Calculated properties

interstitial H at the NiGe(001)/Ge(001) interface, 1.03·10¹⁴ at./cm² | r²SCAN (remark: the contact is strongly strained; an idealized interface; this method failed its lab check) | interstitial site energy in the bulk-like region of Ge, referenced to the main interfacial site: 1.65 eV | E(interstitial at interface) − E(main interface site): 0.00 eV | energy change on moving from the main interface site to an interstitial site in the interior of NiGe: 0.84 eV